Simulation summary

A top Ga atom (originally bonded to 5 F) carrying 1 Me2amd (the surface has 1 F fewer; Me2amd = N,N'-dimethylacetamidinate) on GaF3(01-12), fivefold site (surface unit cell of 2.01 nm²) was studied in r²SCAN+rVV10, where its Bader charge of the Ga atom equals 2.15 e, its total ligand charge by Bader partitioning equals -0.37 e, its outward relaxation of the Ga atom equals 0.31 Å, its shortest Ga–surface bond length equals 1.90 Å and its remaining back-bond count of the Ga atom to the surface equals 5.
A top Ga atom (originally bonded to 3 F and 2 O) carrying 1 acac (the surface has 1 F fewer) on fluorine-passivated β-Ga2O3(010) with 11.6 fluorine atoms per nm² (surface unit cell of 1.37 nm²) was studied in r²SCAN+rVV10 (remark: the surface is metastable, as it has a lower form), where its Bader charge of the Ga atom equals 2.09 e, its total ligand charge by Bader partitioning equals -0.53 e, its outward relaxation of the Ga atom equals 0.15 Å, its shortest Ga–surface bond length equals 1.89 Å and its remaining back-bond count of the Ga atom to the surface equals 4.
Ga_Al in normal spinel MgAl2O4 was studied in r2SCAN meta-GGA, where its QTAIM charge of the Ga atom with the defect in the 0 charge state equals 1.99 e and its QTAIM charge of the Ga atom with the defect in the -2 charge state equals 0.72 e.
Within r²SCAN+rVV10, a top Ga atom (originally bonded to 3 N and 3 F) carrying 3 CH3 (the surface has 3 F fewer) on GaN(0001), with three F for every four top Ga atoms (surface unit cell of 1.40 nm²) (remark: a state may be metastable; the polar slab has an unscreened field) is found to have a Bader charge of the Ga atom of 1.46 e, a total ligand charge by Bader partitioning of -0.96 e, an outward relaxation of the Ga atom of 3.03 Å, a shortest Ga–surface bond length of 1.94 Å and a remaining back-bond count of the Ga atom to the surface of 1.
Within r²SCAN+rVV10, Ga on As's site in alpha-As2Te3 (space group C2/m) (on the 4i site with 6 Te neighbours at a mean 2.88 Å) is found to have a QTAIM charge of the Ga atom with the defect in the 0 charge state of 0.67 e.
Ga_Zr in ordered Hf0.5Zr0.5O2 (space group P-1) (ordered alloy) was studied in r2SCAN meta-GGA, where its QTAIM charge of the Ga atom with the defect in the +1 charge state equals 1.99 e, its QTAIM charge of the Ga atom with the defect in the -1 charge state equals 2.01 e, its QTAIM charge of the Ga atom with the defect in the -2 charge state equals 1.47 e and its QTAIM charge of the Ga atom with the defect in the -3 charge state equals 0.93 e.
Ga_Nb in B-Nb2O5 (space group C2/c) was studied in r2SCAN meta-GGA, where its QTAIM charge of the Ga atom with the defect in the 0 charge state equals 2.07 e and its QTAIM charge of the Ga atom with the defect in the -2 charge state equals 2.07 e.
Ga on Ti's site in Pb2ZrTiO6 (space group R3m) was studied in r2SCAN meta-GGA (remark: this charge state isn't settled), where its QTAIM charge of the Ga atom with the defect in the +3 charge state equals 2.01 e and its QTAIM charge of the Ga atom with the defect in the -1 charge state equals 2.02 e.
Ga_Al in YAl3N4 (space group Cm) (alloy with ordered site occupancy, 2a crystallographic site with 4 adjacent nitrogen atoms, 1.96 Å away on average) was studied in r2SCAN meta-GGA, where its QTAIM charge of the Ga atom with the defect in the 0 charge state equals 1.55 e.
Ga_Mg in rutile MgF2 was studied in r2SCAN meta-GGA, where its QTAIM charge of the Ga atom with the defect in the +1 charge state equals 2.22 e and its QTAIM charge of the Ga atom with the defect in the -1 charge state equals 0.94 e.
Ga on B's site in Al7BN8 (space group Cm) (an ordered alloy) was studied in r2SCAN meta-GGA (remark: this charge state isn't settled; may be far off, from a poor partition), where its QTAIM charge of the Ga atom with the defect in the -2 charge state equals 1.66 e.
Ga_Al in zincblende AlAs (space group F-43m) was studied in r2SCAN meta-GGA, where its QTAIM charge of the Ga atom with the defect in the 0 charge state equals 0.79 e.
Ga on As's site in As2Se3 (space group C2/m) (on the 4i site with 6 Se neighbours at a mean 2.68 Å) was studied in r²SCAN+rVV10, where its QTAIM charge of the Ga atom with the defect in the 0 charge state equals 1.14 e and its QTAIM charge of the Ga atom with the defect in the -2 charge state equals 1.05 e.
Within r2SCAN meta-GGA, Ga_In in ordered In0.125Al0.875N (space group Cm) (ordered alloy) is found to have a QTAIM charge of the Ga atom with the defect in the 0 charge state of 1.66 e.
Within r2SCAN meta-GGA, Ga_Si in alpha-Si3N4 (space group P31c) (substitutional on Wyckoff letter c (multiplicity 6), nitrogen coordination number 4, mean neighbour distance 1.73 Å) (remark: this charge state isn't settled) is found to have a QTAIM charge of the Ga atom with the defect in the -3 charge state of 1.77 e.